Simulation summary

HSE06 predicts that Mg on Al's site next to Mg on Al's site in θ-Al2O3 (C2/m) (in its lowest form at each charge) (remark: the pair may not be bound; the supercell may bias an open shell's anisotropy; not checked against measurements) has a change in charged-state formation energy at E_F = VBM, q = -1, hydrostatic ΔV/V = -1.5% of 225 meV, a change in charged-state formation energy at E_F = VBM, q = -1, hydrostatic ΔV/V = +1.5% of -227 meV, a ΔE_form (-2% biaxial strain, (001) plane, q = -1, E_F at VBM) of 492 meV, a ΔE_form (+2% biaxial strain, (001) plane, q = -1, E_F at VBM) of -528 meV, a ΔE^f (q = -1, E_F = E_v, σ ∥ [100], ε = -1%) of 49 meV and a ΔE^f (q = -1, E_F = E_v, σ ∥ [100], ε = +1%) of -51 meV.

HSE06 gives As on N's site next to Cd on Ga's site in wurtzite GaN (P63mc) (in its lowest form at each charge) (remark: not checked against measurements) a hydrostatic strain-induced shift in formation energy for charge state q = 0 at ΔV/V = -1.5% of 447 meV, a hydrostatic strain-induced shift in formation energy for charge state q = 0 at ΔV/V = +1.5% of -435 meV, a change in defect formation energy at -2% biaxial strain in the (001) plane for charge state 0 of 785 meV, a change in defect formation energy at +2% biaxial strain in the (001) plane for charge state 0 of -810 meV, an E_form(ε = -1%) − E_form(ε = 0), uniaxial σ ∥ [100], q = 0, lowest-energy orientation of 99 meV and an E_form(ε = +1%) − E_form(ε = 0), uniaxial σ ∥ [100], q = 0, lowest-energy orientation of -197 meV.